Relaxed structures from a DFT study of a Ga vacancy near the interface of SiO2 on the polar faces of GaN

They can include metastable forms and reference structures, such as a clean host or a free molecule. Learned potentials proposed many of the starting structures, and made any amorphous part.

A periodic cell (Ga78H6N75O73Si33, net moment 1 μB), relaxed in r2SCAN:
265
Lattice="11.4786 0 0 -0.4415 11.4701 0 0.483 -0.349 25.1699" pbc="T T T"
N 2.258 8.865 0.385
N 8.443 7.186 0.494
N 4.584 11.149 0.536
N 5.373 8.065 0.589
N 9.392 4.175 0.706
N 6.252 4.9 0.745
N 3.249 5.783 0.73
N 0.111 6.495 0.72
N 1.884 0.469 0.846
N 10.689 9.567 0.837
N 10.307 1.176 0.93
N 7.19 1.931 0.904
N 1.03 3.485 0.871
N 7.694 10.326 0.864
N 4.104 2.745 0.965
Ga 10.233 7.74 1.247
Ga 4.024 9.398 1.19
Ga 8.026 5.422 1.266
Ga 5.044 6.29 1.308
Ga 1.878 7.1 1.253
Ga 7.129 8.51 1.262
Ga 1.016 10.099 1.331
Ga 6.728 0.109 1.365
Ga 3.716 0.896 1.35
Ga 8.972 2.427 1.443
Ga 2.785 4.043 1.449
Ga 11.132 4.749 1.362
Ga 0.564 1.712 1.507
Ga 5.873 3.203 1.52
Ga 9.425 10.874 1.514
N 3.917 9.479 3.068
N 1.907 7.081 3.24
N 10.218 7.772 3.246
N 6.986 8.29 3.24
N 6.717 0.107 3.332
N 3.663 0.958 3.335
N 11.167 4.732 3.321
N 8.106 5.454 3.257
N 5.237 6.489 3.275
N 0.949 10.093 3.291
N 0.571 1.701 3.431
N 8.945 2.42 3.394
N 5.877 3.225 3.44
N 2.834 4.092 3.386
N 9.317 10.79 3.439
Ga 3.305 5.916 3.948
Ga 0.132 6.535 3.898
N 5.802 7.699 3.871
Ga 2.369 8.868 3.894
Ga 4.493 11.045 3.916
Ga 1.908 0.388 3.952
Ga 10.265 1.14 4.022
Ga 7.178 1.886 4.003
Ga 4.089 2.717 4.005
Ga 1.04 3.509 3.992
Ga 9.411 4.21 3.967
Ga 6.38 5.004 3.995
Ga 8.509 7.203 3.952
Ga 10.704 9.539 3.954
Ga 7.508 10.238 3.977
N 1.897 0.379 5.912
N 7.162 1.914 5.943
N 1.026 3.478 5.925
N 9.377 4.237 5.919
N 6.294 5.055 5.935
N 3.304 5.834 5.891
N 0.123 6.53 5.875
N 8.453 7.283 5.908
N 2.396 8.828 5.883
N 10.745 9.546 5.907
N 7.568 10.247 5.927
N 4.545 11.035 5.91
N 10.274 1.137 5.969
N 4.087 2.694 5.956
Ga 3.658 0.872 6.543
Ga 8.935 2.439 6.536
Ga 2.788 4.027 6.545
Ga 11.159 4.733 6.529
Ga 1.913 7.057 6.496
Ga 10.246 7.792 6.542
Ga 9.383 10.783 6.537
Ga 6.731 0.116 6.561
Ga 0.598 1.671 6.551
Ga 5.855 3.239 6.558
Ga 8.059 5.502 6.605
Ga 5.039 6.413 6.62
Ga 7.049 8.485 6.614
Ga 4.185 9.234 6.589
Ga 1.032 10.075 6.564
N 1.93 7.041 8.427
N 6.761 0.131 8.522
N 3.647 0.896 8.499
N 0.606 1.664 8.511
N 8.921 2.445 8.463
N 5.849 3.229 8.504
N 2.727 4.018 8.487
N 11.144 4.71 8.471
N 10.255 7.787 8.493
N 1.015 10.084 8.546
N 9.421 10.799 8.488
N 8.036 5.5 8.565
N 4.996 6.274 8.583
N 7.19 8.544 8.581
N 4.131 9.306 8.579
Ga 10.268 1.162 9.006
Ga 0.161 6.516 8.998
Ga 7.164 1.94 9.13
Ga 4.051 2.725 9.057
Ga 9.378 4.209 9.13
Ga 2.333 8.79 9.147
Ga 4.543 11.126 9.132
Ga 1.908 0.391 9.216
Ga 0.983 3.456 9.173
Ga 3.214 5.772 9.188
Ga 8.512 7.274 9.217
Ga 10.743 9.537 9.201
Ga 7.667 10.335 9.178
Ga 6.269 4.977 9.257
Ga 5.457 8.024 9.266
N 10.232 1.175 10.886
N 3.987 2.757 10.943
N 0.225 6.517 10.864
N 7.124 1.95 11.08
N 9.357 4.199 11.069
N 3.223 5.763 11.113
N 2.369 8.794 11.097
N 7.738 10.362 11.127
N 4.533 11.149 11.118
N 0.902 3.426 11.199
N 8.508 7.263 11.193
N 10.789 9.482 11.245
N 1.927 0.403 11.277
N 6.216 4.95 11.268
N 5.479 8.051 11.273
Ga 4.119 9.342 11.504
Ga 11.107 4.837 11.601
Ga 6.798 0.157 11.71
Ga 3.744 1.046 11.737
Ga 0.433 1.57 11.694
Ga 8.922 2.408 11.664
Ga 5.719 3.113 11.73
Ga 10.351 7.59 11.674
Ga 9.537 10.903 11.682
Ga 2.716 3.993 11.794
Ga 8.019 5.439 11.779
Ga 1.889 6.996 11.795
Ga 7.273 8.615 11.909
Ga 1.092 10.032 11.915
Ga 4.91 6.26 11.978
O 10.636 6.032 13.056
O 10.959 0.322 13.185
O 4.883 2.044 13.206
H 2.721 3.924 13.318
H 1.668 6.935 13.302
O 8.942 1.99 13.429
O 6.647 -0.164 13.452
O 8.187 5.293 13.568
O 7.413 8.938 13.701
O 1.475 9.779 13.66
O 4.799 6.362 13.802
Si 9.61 5.575 14.246
Si 9.826 0.928 14.255
Si 7.077 10.36 14.416
Si 4.965 2.429 14.81
O 8.5 11.126 14.758
O 6.066 3.64 14.866
O 3.165 8.085 14.907
Si 2.39 9.505 14.943
O 10.145 4.25 14.973
O 3.554 10.651 14.957
Si 3.928 6.675 15.127
O 3.515 2.92 15.329
O 2.809 5.493 15.329
O 9.627 6.833 15.267
O 10.587 1.679 15.467
O 5.438 1.206 15.744
O 0.986 3.498 15.688
O 6.104 10.245 15.723
Si 10.898 3.203 15.941
Si 2.496 4.024 15.933
O 7.371 5.85 16.025
Si 4.739 11.088 15.982
Si 6.782 4.321 16.156
O 1.536 9.584 16.3
Si 8.522 6.952 16.43
O 4.782 6.792 16.54
O 7.909 3.302 16.7
O 8.188 8.529 16.65
O 10.496 9.885 16.849
O 5.624 4.446 17.292
O 10.354 3.346 17.478
O 2.635 4.104 17.519
Si 0.49 9.611 17.504
Si 9.018 9.659 17.485
O 4.222 10.815 17.489
O 8.103 10.98 17.678
Si 5.271 5.937 17.852
O 9.121 6.474 17.856
Si 8.82 3.206 18.047
O 0.524 8.186 18.296
O 0.9 10.819 18.523
O 6.605 6.435 18.678
O 8.567 1.824 18.827
Si 2.746 4.872 18.918
O 4.067 5.819 18.918
Si 4.865 -0.167 19.022
Si 8 0.321 18.99
O 9.372 9.201 19.006
O 6.409 0.286 19.14
O 8.359 4.369 19.088
Si 8.139 5.978 19.052
O 1.457 5.814 19.18
O 3.978 1.171 19.277
Si 0.993 7.311 19.582
O 2.888 3.671 19.968
O 4.015 10.059 20.005
Si 1.182 -0.124 20.056
O 2.271 8.05 20.236
O 1.636 1.413 20.291
Si 3.117 2.111 20.291
O 8.134 11.079 20.336
O 8.599 6.636 20.445
Si 9.423 10.11 20.357
O 10.68 11.117 20.476
O 11.232 7.144 20.633
Si 2.859 9.386 20.938
O 1.662 10.468 21.043
Si 9.773 7.372 21.286
O 9.479 8.958 21.477
O 3.959 2.21 21.665
O 5.355 0.057 22.305
O 3.216 8.955 22.471
Si 4.83 1.484 22.798
O 9.666 6.744 22.803
O 5.749 8.966 23.283
O 4.913 4.458 23.528
O 11.067 4.582 23.544
O 1.081 7.652 23.468
O 6.054 2.239 23.565
O 9.769 2.216 23.63
O 8.374 4.424 23.645
O 2.322 5.043 23.602
O 6.963 6.553 23.606
O 4.271 6.91 23.733
Ga 5.601 10.694 23.74
O 7.797 -0.265 23.811
O 1.105 1.215 23.755
O 8.318 8.61 23.838
Si 2.235 8.719 23.764
O 3.687 1.036 23.931
Ga 0.751 5.908 23.924
Si 8.522 7.016 23.916
O 1.586 10.22 23.852
O 9.912 10.632 23.851
Ga 6.607 4.003 23.962
Si 5.725 7.58 23.996
Ga 10.846 0.878 24.121
Si 9.799 3.758 24.052
Si 3.781 5.398 24.091
Si 2.298 0.288 24.255
Si 8.443 10.143 24.253
H 7.643 1.554 25.047
H 1.534 3.081 25.017
H 11.113 9.35 24.992
H 4.66 2.423 25.119

A periodic cell (Ga78H6N75O73Si33, net moment 3 μB), relaxed in r2SCAN:
265
Lattice="11.4786 0 0 -0.4415 11.4701 0 0.483 -0.349 25.1699" pbc="T T T"
N 2.277 8.862 0.399
N 8.449 7.212 0.494
N 4.592 11.147 0.561
N 9.374 4.195 0.695
N 6.243 4.902 0.731
N 3.215 5.757 0.701
N 0.107 6.495 0.707
N 5.397 8.037 0.662
N 1.884 0.472 0.838
N 1.008 3.483 0.846
N 10.694 9.574 0.824
N 7.709 10.376 0.82
N 10.308 1.199 0.903
N 7.189 1.944 0.892
N 4.105 2.744 0.961
Ga 4.051 9.377 1.141
Ga 1.87 7.077 1.25
Ga 3.715 0.902 1.336
Ga 8.007 5.446 1.262
Ga 10.238 7.745 1.252
Ga 7.175 8.562 1.299
Ga 1.016 10.101 1.31
Ga 6.748 0.129 1.37
Ga 8.971 2.444 1.432
Ga 2.761 4.021 1.435
Ga 11.116 4.752 1.355
Ga 4.995 6.242 1.36
Ga 0.559 1.716 1.494
Ga 5.874 3.211 1.523
Ga 9.438 10.899 1.492
N 3.909 9.491 3.091
N 1.886 7.05 3.239
N 10.25 7.773 3.243
N 7.354 8.58 3.208
N 6.748 0.131 3.334
N 3.673 0.908 3.323
N 11.142 4.725 3.315
N 8.063 5.491 3.254
N 4.954 6.121 3.261
N 0.999 10.078 3.275
N 0.579 1.683 3.415
N 8.95 2.441 3.386
N 5.871 3.198 3.438
N 2.757 3.99 3.369
N 9.405 10.855 3.416
Ga 0.115 6.52 3.902
Ga 8.499 7.242 3.947
Ga 2.324 8.804 3.929
Ga 10.722 9.542 3.942
Ga 1.909 0.381 3.956
Ga 10.285 1.175 4.022
Ga 7.19 1.907 4.007
Ga 4.082 2.699 3.997
Ga 0.995 3.479 3.994
Ga 9.375 4.239 3.962
Ga 6.328 5.014 3.991
Ga 3.21 5.796 3.956
Ga 7.612 10.325 3.979
Ga 4.554 11.096 3.958
N 1.893 0.378 5.914
N 7.174 1.905 5.945
N 4.076 2.692 5.95
N 0.993 3.458 5.927
N 9.37 4.24 5.916
N 6.31 4.989 5.934
N 3.222 5.756 5.898
N 0.129 6.517 5.877
N 8.513 7.266 5.905
N 2.342 8.824 5.885
N 10.742 9.553 5.898
N 7.635 10.322 5.929
N 4.544 11.09 5.916
N 10.285 1.161 5.969
N 5.431 8.034 6.145
Ga 8.938 2.447 6.54
Ga 11.146 4.727 6.533
Ga 1.907 7.034 6.509
Ga 10.276 7.784 6.538
Ga 9.415 10.818 6.546
Ga 6.753 0.121 6.574
Ga 3.648 0.893 6.551
Ga 0.593 1.668 6.564
Ga 5.859 3.205 6.556
Ga 2.745 3.988 6.556
Ga 8.054 5.503 6.602
Ga 4.976 6.231 6.579
Ga 7.22 8.546 6.576
Ga 4.091 9.323 6.565
Ga 1.009 10.079 6.57
N 1.93 7.037 8.436
N 6.764 0.127 8.53
N 3.643 0.894 8.505
N 0.607 1.659 8.523
N 8.921 2.444 8.468
N 5.846 3.215 8.505
N 2.716 4 8.498
N 11.141 4.706 8.477
N 10.265 7.788 8.493
N 1.014 10.083 8.55
N 9.435 10.803 8.497
N 8.034 5.499 8.565
N 4.986 6.248 8.554
N 7.212 8.55 8.553
N 4.119 9.314 8.555
Ga 10.269 1.165 9.019
Ga 0.161 6.511 9.004
Ga 7.165 1.937 9.136
Ga 4.05 2.719 9.065
Ga 9.374 4.209 9.135
Ga 2.331 8.787 9.146
Ga 4.544 11.126 9.132
Ga 1.908 0.388 9.227
Ga 0.976 3.449 9.188
Ga 6.267 4.968 9.249
Ga 3.21 5.76 9.186
Ga 8.518 7.272 9.209
Ga 5.461 8.017 9.194
Ga 10.746 9.534 9.208
Ga 7.677 10.335 9.178
N 10.234 1.175 10.897
N 0.227 6.512 10.869
N 3.988 2.75 10.95
N 7.127 1.947 11.085
N 9.358 4.195 11.074
N 3.224 5.756 11.11
N 2.373 8.789 11.095
N 7.742 10.36 11.125
N 4.536 11.143 11.115
N 0.902 3.421 11.212
N 8.513 7.259 11.186
N 5.487 8.041 11.224
N 1.93 0.398 11.285
N 6.218 4.944 11.261
N 10.792 9.478 11.251
Ga 4.13 9.33 11.48
Ga 11.107 4.833 11.607
Ga 6.801 0.151 11.709
Ga 3.748 1.039 11.744
Ga 0.435 1.564 11.709
Ga 8.923 2.406 11.672
Ga 5.721 3.109 11.731
Ga 10.353 7.586 11.676
Ga 9.54 10.899 11.686
Ga 2.719 3.988 11.798
Ga 8.019 5.439 11.775
Ga 1.894 6.991 11.792
Ga 7.271 8.608 11.891
Ga 1.097 10.027 11.918
Ga 4.915 6.26 11.959
O 10.636 6.033 13.059
O 10.964 0.32 13.191
O 4.885 2.035 13.209
H 2.731 3.923 13.322
H 1.678 6.933 13.3
O 8.939 1.982 13.436
O 6.649 -0.166 13.45
O 8.184 5.296 13.565
O 7.402 8.929 13.687
O 1.471 9.769 13.664
O 4.805 6.371 13.785
Si 9.607 5.572 14.245
Si 9.827 0.92 14.259
Si 7.075 10.35 14.409
Si 4.965 2.421 14.811
O 8.503 11.11 14.752
O 6.062 3.636 14.867
O 3.17 8.079 14.904
Si 2.392 9.497 14.942
O 10.142 4.242 14.965
O 3.553 10.646 14.954
Si 3.936 6.67 15.115
O 3.514 2.907 15.331
O 2.821 5.483 15.314
O 9.629 6.826 15.271
O 10.585 1.672 15.473
O 5.442 1.199 15.745
O 0.984 3.497 15.679
O 6.104 10.234 15.717
Si 10.897 3.199 15.937
Si 2.496 4.019 15.925
O 7.374 5.842 16.027
Si 4.742 11.08 15.977
Si 6.782 4.314 16.157
O 1.54 9.571 16.301
Si 8.523 6.946 16.432
O 4.79 6.783 16.53
O 8.189 8.525 16.645
O 7.909 3.294 16.697
O 10.499 9.88 16.843
O 5.626 4.44 17.294
O 10.355 3.349 17.474
O 2.631 4.108 17.51
Si 0.491 9.601 17.501
Si 9.02 9.655 17.477
O 4.225 10.806 17.485
O 8.105 10.978 17.671
Si 5.273 5.933 17.848
O 9.121 6.474 17.86
Si 8.822 3.203 18.044
O 0.517 8.176 18.294
O 0.906 10.806 18.521
O 6.604 6.431 18.678
O 8.573 1.82 18.823
Si 2.746 4.869 18.911
O 4.064 5.819 18.91
Si 4.87 -0.173 19.015
Si 8.004 0.318 18.984
O 9.373 9.198 18.999
O 6.413 0.281 19.134
O 8.357 4.365 19.085
Si 8.138 5.974 19.054
O 1.455 5.807 19.18
O 3.983 1.164 19.273
Si 0.989 7.304 19.58
O 2.893 3.664 19.956
O 4.021 10.052 19.998
Si 1.187 -0.132 20.052
O 2.269 8.046 20.228
O 1.637 1.407 20.28
Si 3.118 2.105 20.282
Si 9.427 10.106 20.349
O 8.138 11.075 20.329
O 8.599 6.628 20.448
O 10.685 11.111 20.47
O 11.233 7.135 20.637
Si 2.864 9.38 20.929
O 1.67 10.465 21.043
Si 9.773 7.368 21.287
O 9.483 8.954 21.467
O 3.952 2.203 21.661
O 5.345 0.05 22.305
O 3.232 8.938 22.457
Si 4.827 1.484 22.792
O 9.666 6.754 22.809
O 5.73 8.971 23.381
O 4.912 4.466 23.497
O 11.06 4.589 23.532
O 2.321 5.058 23.545
O 1.095 7.656 23.48
O 6.047 2.239 23.561
O 9.771 2.229 23.614
O 8.361 4.418 23.62
O 6.975 6.569 23.633
O 1.117 1.209 23.728
Ga 5.612 10.717 23.746
O 7.801 -0.24 23.763
O 4.281 6.912 23.772
O 8.323 8.639 23.816
Si 2.259 8.713 23.756
O 9.921 10.654 23.812
O 3.696 1.037 23.936
Ga 0.751 5.907 23.913
Si 8.531 7.051 23.925
O 1.617 10.214 23.852
Si 9.787 3.77 24.039
Ga 6.6 4.008 23.956
Ga 10.854 0.898 24.098
Si 3.773 5.39 24.075
Si 5.735 7.567 24.054
Si 2.305 0.288 24.246
Si 8.45 10.175 24.221
H 7.644 1.568 25.035
H 1.501 3.079 24.992
H 11.119 9.346 24.977
H 4.669 2.423 25.115

A periodic cell (Ga78H6N75O73Si33, charge +1, net moment 4 μB), relaxed in r2SCAN:
265
Lattice="11.4786 0 0 -0.4415 11.4701 0 0.483 -0.349 25.1699" pbc="T T T"
N 2.274 8.86 0.388
N 8.454 7.203 0.486
N 4.594 11.151 0.552
N 9.374 4.192 0.692
N 6.246 4.892 0.722
N 3.209 5.749 0.688
N 0.109 6.491 0.697
N 5.397 8.032 0.672
N 1.883 0.47 0.83
N 1.004 3.479 0.836
N 10.694 9.57 0.816
N 7.713 10.378 0.813
N 10.309 1.197 0.892
N 7.191 1.939 0.886
N 4.104 2.742 0.951
Ga 4.04 9.386 1.103
Ga 1.869 7.075 1.233
Ga 10.245 7.741 1.236
Ga 7.193 8.563 1.249
Ga 3.712 0.901 1.32
Ga 11.117 4.749 1.344
Ga 8.009 5.44 1.251
Ga 4.989 6.221 1.31
Ga 1.014 10.102 1.295
Ga 6.749 0.126 1.359
Ga 8.974 2.439 1.423
Ga 2.755 4.013 1.418
Ga 0.558 1.712 1.483
Ga 5.874 3.2 1.509
Ga 9.444 10.901 1.478
N 3.881 9.515 3.073
N 4.931 6.039 3.23
N 1.889 7.05 3.232
N 10.254 7.776 3.234
N 7.419 8.598 3.18
N 6.747 0.126 3.328
N 3.67 0.904 3.313
N 11.143 4.725 3.308
N 8.061 5.491 3.251
N 1 10.08 3.265
N 0.579 1.681 3.406
N 8.949 2.438 3.38
N 5.867 3.188 3.428
N 2.756 3.98 3.357
N 9.412 10.855 3.407
Ga 0.114 6.516 3.902
Ga 2.303 8.804 3.934
Ga 10.726 9.543 3.943
Ga 1.905 0.383 3.956
Ga 10.288 1.178 4.021
Ga 7.194 1.904 4.007
Ga 4.079 2.691 3.997
Ga 0.988 3.473 3.992
Ga 9.38 4.233 3.961
Ga 6.35 4.978 4.001
Ga 3.171 5.775 3.964
Ga 8.529 7.225 3.956
Ga 7.627 10.353 3.987
Ga 4.553 11.115 3.964
N 1.892 0.377 5.911
N 7.173 1.904 5.941
N 4.075 2.692 5.946
N 0.992 3.457 5.922
N 9.368 4.241 5.912
N 6.309 4.989 5.934
N 3.22 5.756 5.897
N 0.129 6.517 5.872
N 8.51 7.266 5.905
N 2.343 8.823 5.884
N 10.742 9.553 5.895
N 7.633 10.321 5.928
N 4.544 11.088 5.915
N 10.285 1.161 5.965
N 5.429 8.034 6.203
Ga 8.938 2.447 6.545
Ga 11.146 4.725 6.537
Ga 1.903 7.034 6.519
Ga 10.281 7.786 6.545
Ga 6.753 0.123 6.585
Ga 3.643 0.894 6.559
Ga 0.592 1.668 6.57
Ga 5.858 3.198 6.565
Ga 2.74 3.981 6.564
Ga 8.057 5.499 6.613
Ga 4.969 6.208 6.604
Ga 7.241 8.553 6.605
Ga 4.074 9.339 6.591
Ga 1.006 10.083 6.579
Ga 9.419 10.821 6.554
N 1.93 7.038 8.439
N 6.763 0.127 8.533
N 3.643 0.893 8.507
N 0.607 1.659 8.523
N 8.921 2.444 8.468
N 5.845 3.216 8.507
N 2.715 4 8.5
N 11.141 4.706 8.477
N 10.265 7.789 8.493
N 9.435 10.803 8.498
N 8.033 5.499 8.567
N 4.985 6.25 8.563
N 7.211 8.551 8.564
N 4.119 9.314 8.563
N 1.014 10.084 8.553
Ga 10.27 1.166 9.027
Ga 0.158 6.51 9.011
Ga 7.166 1.938 9.146
Ga 4.049 2.72 9.076
Ga 9.375 4.208 9.143
Ga 4.544 11.131 9.148
Ga 1.907 0.39 9.24
Ga 0.974 3.448 9.199
Ga 3.204 5.758 9.197
Ga 8.521 7.27 9.223
Ga 5.461 8.019 9.218
Ga 2.327 8.787 9.16
Ga 10.746 9.535 9.221
Ga 7.679 10.34 9.192
Ga 6.269 4.965 9.264
N 10.233 1.175 10.9
N 0.227 6.514 10.873
N 3.988 2.752 10.955
N 7.126 1.948 11.089
N 9.359 4.197 11.077
N 3.225 5.757 11.115
N 2.375 8.791 11.103
N 7.743 10.361 11.132
N 4.536 11.145 11.123
N 0.9 3.421 11.217
N 8.513 7.26 11.19
N 5.486 8.044 11.233
N 1.93 0.401 11.289
N 6.218 4.945 11.265
N 10.791 9.479 11.255
Ga 4.13 9.335 11.504
Ga 11.108 4.835 11.618
Ga 6.802 0.155 11.72
Ga 0.432 1.563 11.725
Ga 8.924 2.407 11.679
Ga 5.72 3.109 11.744
Ga 10.354 7.585 11.692
Ga 9.541 10.902 11.697
Ga 3.75 1.043 11.761
Ga 2.718 3.987 11.806
Ga 8.02 5.439 11.784
Ga 1.894 6.993 11.796
Ga 7.273 8.609 11.903
Ga 1.095 10.031 11.927
Ga 4.916 6.26 11.972
O 10.633 6.042 13.061
O 10.971 0.33 13.193
O 4.886 2.033 13.211
H 2.733 3.927 13.329
H 1.68 6.928 13.306
O 8.935 1.977 13.438
O 6.647 -0.178 13.455
O 8.186 5.297 13.57
O 7.406 8.923 13.694
O 1.471 9.772 13.667
O 4.807 6.374 13.79
Si 9.828 0.922 14.266
Si 9.608 5.575 14.254
Si 7.079 10.344 14.417
O 8.51 11.105 14.746
Si 4.967 2.422 14.817
O 6.064 3.638 14.863
O 3.162 8.077 14.899
Si 2.395 9.501 14.946
O 3.562 10.643 14.948
O 10.149 4.24 14.956
Si 3.933 6.671 15.121
O 3.515 2.907 15.33
O 2.821 5.482 15.311
O 9.632 6.828 15.277
O 10.583 1.674 15.478
O 5.448 1.198 15.743
O 0.987 3.494 15.677
O 6.108 10.233 15.724
Si 10.899 3.202 15.939
Si 2.497 4.019 15.927
O 7.373 5.847 16.026
Si 4.745 11.079 15.978
Si 6.782 4.318 16.156
O 1.546 9.584 16.304
Si 8.522 6.95 16.436
O 4.785 6.789 16.533
O 8.191 8.529 16.646
O 7.91 3.3 16.695
O 10.5 9.885 16.84
O 5.623 4.444 17.289
O 10.355 3.358 17.473
O 2.631 4.109 17.511
Si 0.491 9.605 17.5
Si 9.023 9.659 17.478
O 4.222 10.81 17.483
O 8.107 10.98 17.671
Si 5.27 5.935 17.849
O 9.119 6.477 17.863
Si 8.822 3.207 18.043
O 0.518 8.175 18.284
O 0.9 10.805 18.529
O 6.601 6.433 18.679
O 8.575 1.824 18.822
Si 2.744 4.873 18.911
O 4.062 5.823 18.912
Si 4.871 -0.168 19.012
Si 8.005 0.323 18.981
O 9.381 9.204 19
O 6.414 0.287 19.132
O 8.355 4.367 19.086
Si 8.134 5.974 19.053
O 1.453 5.809 19.182
O 3.98 1.165 19.277
Si 0.988 7.308 19.571
O 2.892 3.669 19.959
O 4.026 10.054 19.996
Si 1.184 -0.128 20.057
O 2.264 8.054 20.226
O 1.631 1.413 20.28
Si 3.111 2.11 20.277
O 8.138 11.081 20.329
Si 9.425 10.111 20.351
O 8.593 6.628 20.45
O 10.688 11.109 20.49
O 11.231 7.146 20.631
Si 2.864 9.386 20.919
O 1.679 10.478 21.049
Si 9.77 7.374 21.274
O 9.468 8.956 21.471
O 3.94 2.208 21.663
O 5.35 0.054 22.288
O 3.233 8.941 22.453
Si 4.822 1.482 22.779
O 9.674 6.753 22.801
O 5.726 8.975 23.403
O 4.915 4.463 23.491
O 11.062 4.578 23.532
O 2.317 5.057 23.53
O 1.087 7.656 23.476
O 6.043 2.231 23.561
O 9.757 2.223 23.617
O 8.363 4.426 23.623
O 6.973 6.564 23.633
O 1.118 1.216 23.725
Si 2.251 8.715 23.738
Ga 5.616 10.728 23.728
O 7.807 -0.241 23.758
O 4.283 6.908 23.773
O 8.317 8.629 23.827
O 9.929 10.647 23.808
O 3.701 1.021 23.932
Ga 6.602 3.995 23.934
Ga 0.746 5.905 23.892
Si 8.536 7.038 23.91
O 1.602 10.211 23.851
Si 9.787 3.765 24.033
Si 5.736 7.561 24.047
Ga 10.854 0.895 24.079
Si 3.769 5.384 24.055
Si 2.302 0.286 24.234
Si 8.456 10.172 24.207
H 7.65 1.563 25.028
H 1.495 3.074 24.982
H 11.12 9.343 24.969
H 4.672 2.419 25.105
